DFT results

## monoclinic Ag2HgSiS2Se2 [C2, monoclinic]
r2SCAN+rVV10 results
calculated widest gap near the Fermi level: 0.789 eV
calculated gap between filled and empty levels: 0.789 eV

## rhombohedral FeCo4 (0001) surface [R-3m, rhombohedral], 12.0 Å thin film
r2SCAN results
magnetic moment: 2.05 μB per atom

## trigonal La2Au6Al (11-20) surface [P-3m1, trigonal], 9.4 Å thin film
WC results
density of states within about 0.2 eV of the Fermi level: 0.451 states/eV per atom

## InGa2Te4 [I-4], neutral Ga-on-In antisite, 35-atom cell
AM05 results
density of states within about 0.4 eV of the Fermi level: 0.492 states/eV per atom

## monoclinic ordered MoAs0.25P0.75 [Pm, monoclinic]
r2SCAN results
formation energy: -0.52 eV per atom

## monoclinic BaAl4O7 [C2/c, monoclinic], Zn on the Al site (site 2 of 2), substituted fraction x = 1/8
r2SCAN results
lattice constant a: 13.30 Å
lattice constant b: 9.357 Å
lattice constant c: 5.591 Å
mean distance from the doped site to its 4 nearest neighbours: 1.914 Å
change in volume per atom: 1.655 %

## tetragonal SrAuCuSi2 (100) surface [I-4m2, tetragonal], 4.2 Å thin film
WC results
density of states within about 0.2 eV of the Fermi level: 0.588 states/eV per atom

## InAlO3, (100) film, about 10 Å thick (on the ordered crystal's own axes)
HSE06 results
calculated smallest direct gap: 3.333 eV

## tetragonal K4H3F [I4/mmm, tetragonal]
PBEsol results
lowest optical phonon at the zone centre (negative if imaginary): 88.85 cm⁻¹
mean electronic relative permittivity: 2.618
long-wavelength refractive index (mean over directions): 1.618
birefringence (extraordinary less ordinary index): -0.003

## triclinic BaCuBiSe3 [P-1, triclinic], Co on the Cu site, substituted fraction x = 1/6
r2SCAN results
calculated widest gap near the Fermi level: 0.536 eV
calculated gap between filled and empty levels: 0.536 eV

## monoclinic Mg4Ag2Au4InHg [P2/m, monoclinic]
GAM results
volume: 19.7 Å³ per atom

## tetragonal Au2Cu (001) surface [I4/mmm, tetragonal], 11.4 Å thin film
HSE06 results
remark: doubtful: it includes the strain energy of another functional's geometry
surface energy: 0.77 J/m²

## orthorhombic Bi3InTe6 (010) surface [Cmc2_1, orthorhombic], 7.6 Å thin film
LDA results
ionization energy: 5.26 eV

## hexagonal Be2Ru [P6_3/mmc, hexagonal], neutral vacant Be site (site 2 of 2), 36-atom supercell
HISS results
density of states within about 0.4 eV of the Fermi level: 0.446 states/eV per atom

## tetragonal IrCoGe4 [P4/mmm, tetragonal], Pt on the Ir site, substituted fraction x = 1/4
PBEsol results
substitution energy: -0.46 eV

## tetragonal Pd4Cu [I4/mmm, tetragonal], Ni on the Cu site, substituted fraction x = 1/5
PBEsol results
substitution energy: 0.26 eV

## tetragonal ZrVGe [I4/mmm, tetragonal]
PBEsol results
calculated band gap: 0.00 eV

## monoclinic HfVO4 [C2/m, monoclinic]
PBEsol results
volume: 12.8 Å³ per atom

## tetragonal ordered Mg0.8Zn0.2In (101) surface [P4/mmm, tetragonal], 12.6 Å thin film
HSE06 results
remark: doubtful: it includes the strain energy of another functional's geometry
surface energy: 0.62 J/m²

## Mn2Sb2O7 [Fd-3m], N substituting for O (4-fold site), 1 in 28
PBEsol results
remark: not the ground state
substitution energy: 3.70 eV

## tetragonal LiZr3 [I4/mmm, tetragonal]
r2SCAN results
lattice constant a: 4.368 Å
lattice constant c: 8.936 Å

## triclinic VRuO3 (010) surface [P-1, triclinic], 12.7 Å thin film
r2SCAN results
remark: doubtful
density of states within about 0.2 eV of the Fermi level: 0.337 states/eV per atom
spin polarisation near the Fermi level: 85.34 %
largest spin moment on one atom: 1.388 μB

## tetragonal PtPd9Sn2 [P4/mmm, tetragonal], Cd on the Sn site, substituted fraction x = 1/4
OFR2 results
density of states within about 0.4 eV of the Fermi level: 0.974 states/eV per atom

## monoclinic BaAu4As2 (010) surface [C2/m, monoclinic], 13.2 Å thin film
HISS results
calculated band gap: 0.19 eV

## monoclinic Fr2ZnTe2 [C2/c, monoclinic], I on the Te site, substituted fraction x = 1/12
HSE06 results
calculated widest gap near the Fermi level: 2.329 eV
calculated gap between filled and empty levels: 0.000 eV

## ordered Sn0.5Ge0.5Se2, Bi on the Sn site in a sheet, substituted fraction x = 1/4
PET-OMat-S (machine-learned potential) results
substitution energy: 0.71 eV

## rhombohedral Sr4MgIn3 [R-3m, rhombohedral]
r2SCAN results
density of states within about 0.4 eV of the Fermi level: 0.572 states/eV per atom
shear modulus (Hill average): 18.81 GPa
Young's modulus (Hill average): 46.20 GPa
elastic constant C11: 61.60 GPa
elastic constant C12: 15.55 GPa
elastic constant C13: 7.91 GPa

## Hf3ZrSe7Te [P3m1], neutral Hf vacancy (site 2 of 3), 36-atom cell, from the pure elements
vdW-DF-cx results
remark: doubtful: it includes the strain energy of another functional's geometry
formation energy: 7.19 eV

## orthorhombic Mg2SiO4 [Cmc2_1, orthorhombic], Cu on the Mg site (4-fold site), substituted fraction x = 1/20
PBEsol+U results
net spin moment of the cell: 1 μB
largest spin moment on one atom: 0.701 μB

## monoclinic Ca2MnBr6 [C2/m, monoclinic]
optPBE-vdW results
remark: doubtful
hole mass (harmonic mean over directions): 1.895 m_e

## monoclinic ZrBrClI2 [C2, monoclinic]
r2SCAN+D3(BJ) results
formation energy: -1.66 eV per atom

## monoclinic ordered InP0.5Sb0.5 [C2, monoclinic]
r2SCAN results
remark: doubtful: the gap is so narrow that the bands may be inverted
hole mass (harmonic mean over directions): 0.065 m_e